First-principles data

| compound | symmetry | functional | shear modulus of elasticity [GPa] | Young modulus [GPa] |
|---|---|---|---|---|
| AlV3O6 | C2 | r²SCAN+U | 74 | 192 |
| orthorhombic thulium borate (TmBO3) | Ama2 | r2SCAN meta-GGA | 45 | 121 |
| tetragonal Tm2CdGe2 | P4/mbm | r2SCAN meta-GGA | 55 | 136 |
| trigonal SrMg2Sb2 | P-3m1 | r2SCAN meta-GGA | 29 | 71 |